DFT results

At the band alignment (HSE06, as a correction to r²SCAN+rVV10) level, the (100) face of MgS₃Zn₂ (space group Cmc2₁) shows a limiting carrier injection barrier from rutile TiO₂ (HSE06) of -1.24 eV, a hole barrier height from rutile TiO₂ (HSE06) of -1.24 eV and a HSE06 conduction band offset at the most stable surface relative to rutile TiO₂ of 1.82 eV.